Simulation summary

With GGA-PBEsol, we obtain for Cu7Fe in Fm-3m (remark: not the ground state) a density of states within about 0.2 eV of the Fermi level of 0.895 states/eV per atom, a spin polarisation near the Fermi level of -70.36 %, a shear modulus (Hill average) of 58.79 GPa, a Young's modulus (Hill average) of 157.4 GPa, an elastic constant C11 of 205.8 GPa and an elastic constant C12 of 140.9 GPa.
With r²SCAN, we obtain for SrCdTi2N4 in P4mm an energy of formation of -1.21 eV per atom.
With TASK, we obtain for Tl2MgH4 in I4/mmm a calculated band gap of 0.00 eV.
Calculations on a 2D slab of As2Se3 (+2.4% in-plane biaxial strain) with GGA-PBEsol yield an energy relative to the unstrained cell of 5.742 meV/atom and a mean in-plane stress, positive in tension of 1.196 N/m.
Calculations on Li2SnP2 in P-3m1 with MS-B86bl yield a density of states within about 0.2 eV of the Fermi level of 0.075 states/eV per atom.
Calculations on Sn4PbCdSe6 in C2/m with MS-B86bl yield an onset of strong absorption (10 per μm) of 1.050 eV, a reflectance at 589 nm of 57.65 %, a refractive index at 589 nm of 4.789, an extinction coefficient at 589 nm of 3.423, a refractive index at 193 nm of 1.093 and an extinction coefficient at 193 nm of 1.422.
With DFT-LDA, we obtain for VAu in P21/m an energy of formation of -0.02 eV per atom.
With GGA-PBEsol, we obtain for Sr2TaPt4Si3 in P-4m2 a density of states within about 0.2 eV of the Fermi level of 0.621 states/eV per atom, a shear modulus (Hill average) of 36.90 GPa, a Young's modulus (Hill average) of 101.6 GPa, an elastic constant C11 of 186.6 GPa, an elastic constant C12 of 88.89 GPa and an elastic constant C13 of 130.3 GPa.
With MACE-MPA-0 (machine-learned potential), we obtain for thortveitite-type In2Ge2O7 (-2.4% biaxial strain parallel to (100)) an energy relative to the unstrained cell of 8.641 meV/atom and a mean in-plane stress, positive in tension of -4.327 GPa.
Calculations on CaMgNiGa2 in P4/mmm with PET-OMat-S (machine-learned potential) yield an elastic constant C44 of 9.27 GPa and a Poisson's ratio (Hill average) of 0.305.
With PBEsol+U, we obtain for GdAuCu4 in F-43m a density of states within about 0.2 eV of the Fermi level of 0.511 states/eV per atom and a spin polarisation near the Fermi level of -13.24 %.
With optB86b-vdW, we obtain for Cr2HgN in Pmmn a calculated band gap of 0.00 eV.